First-principles data

GaSb (space group Pmmn), keeping the InSb lattice by DFT (PBE) => density of states within about 0.4 eV of the Fermi energy 0.529 states/eV per atom, max. Γ phonon freq. (computed cell) 88.54 cm^-1
Mo3Nb2Hf3N8 (space group Pm), -1.5% [100] uniaxial strain by DFT (r2SCAN) => density of states within about 0.4 eV of the Fermi energy 0.359 states/eV per atom
SnIn2Pd9 (space group P-3m1), keeping the Ag9In2Sn lattice by RPBE (remark: doubtful) => density of states within about 0.4 eV of the Fermi energy 0.640 states/eV per atom
HfV2IrO8 (space group C2/m) by DFT (PBE) => density of states within about 0.4 eV of the Fermi energy 0.419 states/eV per atom, near-EF spin polarization 54.08 %, maximum atom-resolved spin moment 0.480 μB
Nb6CP5 (space group P2/m), 6 GPa by DFT (PBE) => density of states within about 0.4 eV of the Fermi energy 0.558 states/eV per atom
GaB5N3P3 (space group Amm2), 1.5 GPa by PBEsol+D3(BJ) => density of states within about 0.4 eV of the Fermi energy 0.030 states/eV per atom
ordered ZrW0.5Mo1.5N3 (space group P3m1), +2% (11-20) biaxial strain by DFT (r2SCAN) => density of states within about 0.4 eV of the Fermi energy 0.375 states/eV per atom, energy difference ΔE with respect to the unstrained lattice 17.07 meV/atom, average in-plane stress (tensile positive) 12.73 GPa
ordered HfSe1.4Te0.6 (space group P3m1), [11-20]–[0001] shear strain: +3.38% by vdW-DF-cx => density of states within about 0.4 eV of the Fermi energy 0.177 states/eV per atom
ordered WGe0.5Si0.5O4 (space group Cmm2) by DFT (PBE) => density of states within about 0.4 eV of the Fermi energy 0.316 states/eV per atom
MoOSe (space group P213) by DFT (PBEsol) => density of states within about 0.4 eV of the Fermi energy 0.858 states/eV per atom
V4TiSi3 (space group I4/mcm) by DFT-LDA => density of states within about 0.4 eV of the Fermi energy 0.855 states/eV per atom
Hf2CrN3 (space group C2/m), C2/m order by DFT (PBEsol) => density of states within about 0.4 eV of the Fermi energy 0.356 states/eV per atom, near-EF spin polarization -34.26 %, maximum atom-resolved spin moment 1.428 μB, relative energy vs. C2/c ordering 7.032 meV/atom
NbTi4Zr2N7 (space group R-3m), +0.5% (0001) biaxial strain by r²SCAN+rVV10 => density of states within about 0.4 eV of the Fermi energy 0.390 states/eV per atom, energy difference ΔE with respect to the unstrained lattice 0.701 meV/atom, average in-plane stress (tensile positive) 2.428 GPa
Al11Ni2TaTi2 (space group P4mm), +3% biaxial strain parallel to (100), zero out-of-plane strain by DFT (PBEsol) => density of states within about 0.4 eV of the Fermi energy 0.429 states/eV per atom
Ga3Hf5 (space group P63/mcm), -2.4% (0001) biaxial strain by DFT (PBEsol) => density of states within about 0.4 eV of the Fermi energy 0.659 states/eV per atom, energy difference ΔE with respect to the unstrained lattice 21.31 meV/atom, average in-plane stress (tensile positive) -7.857 GPa
CoMgO2 (space group Pmmm), +2% biaxial strain parallel to (100), zero out-of-plane strain by DFT-LDA (remark: doubtful) => density of states within about 0.4 eV of the Fermi energy 0.732 states/eV per atom
Sn5Pb7Si4 (space group P3m1) by DFT (PBEsol) => density of states within about 0.4 eV of the Fermi energy 0.312 states/eV per atom
Al4In2N3Sb3 (space group P3m1), 6 GPa by DFT-LDA => density of states within about 0.4 eV of the Fermi energy 0.261 states/eV per atom
Al2In6N7As (space group Cm) by DFT (PBE) => density of states within about 0.4 eV of the Fermi energy 0.059 states/eV per atom
Zr5HfN6 (space group P2/m), +2.4% (001) biaxial strain by DFT (PBEsol) => density of states within about 0.4 eV of the Fermi energy 0.324 states/eV per atom, energy difference ΔE with respect to the unstrained lattice 19.56 meV/atom, average in-plane stress (tensile positive) 10.60 GPa
HgCd5Te6 (space group C2/m) by PW91 => density of states within about 0.4 eV of the Fermi energy 0.212 states/eV per atom
VTi3O8 (space group C222) by DFT (PBE) (remark: doubtful) => density of states within about 0.4 eV of the Fermi energy 0.276 states/eV per atom, near-EF spin polarization 91.45 %
Ga2SbB3As6 (space group P3m1) by r²SCAN+rVV10 => density of states within about 0.4 eV of the Fermi energy 0.377 states/eV per atom
Mo2TaN3 (space group P63/mmc) by PBE+SOC => density of states within about 0.4 eV of the Fermi energy 0.428 states/eV per atom, relative energy vs. P-6m2 ordering 0.453 meV/atom